Computed values

With r²SCAN, we obtain for CuCr₂V₆Ti₆ [Fmmm, #69] (remark: doubtful) a magnetic moment of 0.43 μB/atom.
With HSE06, we obtain for the (10-10) surface of CmCl₃ [P6₃/m, #176] (t_film = 12.7 Å) a magnetic moment of 1.75 μB/atom.
With PBEsol, we obtain for PdCoPt₆Fe₈ [P-1, #2] a magnetic moment of 1.65 μB/atom.
With r²SCAN, we obtain for the (001) surface of Ni₇Co₄Fe [P-1, #2] (t_film = 18.0 Å) a magnetic moment of 1.27 μB/atom.